First-principles data

We ran MACE-MPA-0+D3(BJ) (machine-learned potential) on an Al$_{Cd}$ center in defect chalcopyrite cadmium gallium selenide (1 of 5 replaced) and found that its ΔE$_{sub}$ is -0.61 eV.
When a V$_{Ge}^{×}$ center (5-fold site) in TiLaGe$_2$ (Cmcm) (32-atom supercell, elemental reference states) is calculated with PET-MAD-S 1.6 (machine-learned potential), the formation energy is 3.02 eV.
We ran PBE on Zr$_2$GeSi$_3$ (001) (C2/m) (d$_{slab}$ = 22.3 Å) and found that its work function is 4.19 eV.
When NbTaV$_2$O$_8$ (C222) is calculated with PBE, the volume is 12.5 Å³ per atom.
When L12 Al$_3$Li is calculated with PBEsol, the unit-cell edge length a is 4.001 Å, the mass density is 2.278 g/cm³, the average nearest-neighbor distance is 2.829 Å and the shortest interatomic distance d$_{min}$ is 2.829 Å. Experiment gives it a = 4.01 Å (δ' (L1_2), precipitate in Al-Li alloys).
We ran r2SCAN on TaAsP (110) (C2/m) (d$_{slab}$ = 12.3 Å) and found that its average nearest-neighbor distance is 2.536 Å, its extent of the slab's atomic coordinates along the surface normal is 11.40 Å and its shortest interatomic distance d$_{min}$ is 2.371 Å.
When CrB-type niobium monoboride (001) (Cmcm) (d$_{slab}$ = 7.9 Å) is calculated with PBEsol (remark: doubtful), the mean density of states in a window of roughly ±0.2 eV centred on E$_F$ is 0.289 states/eV per atom.
When ScGeBiTe4 (R3m) is calculated with rev-vdW-DF2, the ΔE$_f$ is -0.54 eV atom⁻¹.
When a V$_{Ga}^{×}$ center (site 1 of 4) in Ga$_2$InN$_3$ (Cm) (cell size N$_{atoms}$ = 24) is calculated with r2SCAN, the net spin magnetization integrated over the cell is 3 μB and the highest spin magnetic moment among all atomic sites is 0.591 μB.
When a (10$\bar{1}$0)-oriented surface of zinc(II) oxide (ZnO) (d$_{slab}$ = 5.6 Å) is calculated with HSE06@PBE, the electron affinity is 4.36 eV. In experiments on it, the electron affinity is 4.6 eV (single crystal, (10-10) face, sputtered and annealed, extrapolated to time zero after annealing, ARUPS).
We ran PBEsol on the (0001) surface of geikielite (MgTiO3) (R-3) (9.2 Å film) and found that its γ$_{surf}$ is 1.10 J/m^2.
We ran B3LYP on VNbZnCdO$_7$ (P1) and found that its theoretical widest DOS gap near the Fermi level E$_F$ is 4.661 eV and its theoretical energy gap between occupied and unoccupied states is 4.661 eV.
We ran r2SCAN on Th$_4$AsP$_3$ (Im$\bar{3}$m) and found that its mass density is 9.894 g/cm³, its average nearest-neighbor distance is 3.103 Å, its unit-cell edge length a is 7.165 Å, its average bond length from P to its 8 closest atoms is 3.103 Å and its average bond length from As to its 8 closest atoms is 3.103 Å.
When Ge3Si (P63mc) is calculated with LDA, the unit-cell edge length a is 3.931 Å, the lattice constant c is 12.88 Å, the mass density is 4.739 g/cm³, the average nearest-neighbor distance is 2.393 Å and the smallest separation between two non-hydrogen atoms is 2.379 Å.
We ran r2SCAN on a (110)-oriented surface of cadmium(II) oxide (CdO) (F$\bar{4}$3m) (d$_{slab}$ = 3.5 Å) (remark: doubtful: it includes the strain energy of another functional's geometry) and found that its γ$_{surf}$ is 0.88 J/m^2. Experiment gives CdO (Fm-3m) a mean surface energy of 0.5 J/m² (rough surface enthalpy from heat of dissolution of powder, heat of solution calorimetry).
When a (110)-oriented surface of sodium bismuthide (Na$_3$Bi) (Fm$\bar{3}$m) (d$_{slab}$ = 10.8 Å) is calculated with PBEsol, the work function is 3.29 eV.